Crystal & Space group & Case & Theory & Remark & Vacuum work function [eV] \\
\hline
Co2Ir2Ru & - & slab cut parallel to the (0001) plane, ≈10-Å-thick layer, indices in the ordered crystal's lattice basis & BEEF-vdW & doubtful & 5.65 \\
hexagonal Ru3Sc3Ge2Si(10-10) & #189 & film 6.0 angstroms in thickness & r2SCAN+SOC & - & 3.92 \\
NbAsSe5 & - & Ta_{Nb} in a sheet, substituted fraction x = 1/4 & HSE06 & doubtful: the k-mesh, or the interpolation on it, may be too coarse & 4.88 \\
monoclinic Ti2UO6(010) & #12 & film 5.6 angstroms in thickness & EV93 & doubtful & 3.10 \\
SrPdZnSn2 & - & (100) film, about 9 Å thick (on the ordered crystal's own axes) & PBEsol & - & 3.95 \\
CeH2P2O6 & - & Ta_{Ce} in a sheet, substituted fraction x = 1/4 & PBEsol+SOC & - & 4.65 \\
tetragonal GaMoTa2(110) & #123 & film 7.0 angstroms in thickness & PBEsol & - & 4.97 \\
monoclinic Sn2InAu8(001) & #12 & film 6.4 angstroms in thickness & vdW-DF & - & 4.44 \\
PdTi & - & slab cut parallel to the (100) plane, around 11 Å in thickness & optB88-vdW & - & 4.40 \\
tetragonal Bi2Ga(100) & #139 & film 9.3 angstroms in thickness & LDA & - & 4.36 \\
tetragonal CuThAsO(100) & #129 & film 5.9 angstroms in thickness & PBEsol & - & 3.37 \\
orthorhombic dicobalt silicide(110) & - & film 7.3 angstroms in thickness & HSE06 & - & 4.50 \\
NbWMo2 & Immm & (010) surface, 9.0 Å film & r2SCAN+rVV10 & - & 4.68 \\
rhombohedral Ni6Pd(11-20) & #166 & film 3.8 angstroms in thickness & LDA & - & 4.68 \\
SrO4Cl2 & - & Vac_{Sr} (q = 0) in a sheet, 28-atom supercell & LDA & - & 4.87 \\
orthorhombic Mo6NbTaTi(010) & #42 & film 13.3 angstroms in thickness & HSE06 & - & 4.65 \\
cubic In2Rh(111) & #225 & film 7.2 angstroms in thickness & rMS-RPBEl & - & 4.04 \\
rhombohedral AlPd6Ba2Sb(11-20) & #166 & film 6.8 angstroms in thickness & r2SCAN & doubtful: the cells may differ in a second way, such as a distortion that only some of them made, so their differences needn't come from the stated change & 3.86 \\
Co4CuGa5 & P4/mmm & (110) surface, 4.0 Å film & HSE06 & doubtful: the run may have ended in a false, metastable or unconverged electronic or spin state & 4.46 \\
Ta2MoPd & P4/mmm & (110) surface, 9.1 Å film & HSEsol & - & 4.62 \\
Ru2Co3Al5 & P4/mmm & (110) surface, 8.2 Å film & HSE06 & - & 4.68 \\
hexagonal Y3CBi(10-10) & #194 & film 11.7 angstroms in thickness & MVS & - & 3.53 \\
orthorhombic FeEuO3(100) & #62 & film 8.0 angstroms in thickness & PBEsol & not the ground state & 4.81 \\
MnCo3 & R-3m & (0001) surface, 15.8 Å film & HSE06 & doubtful & 4.85 \\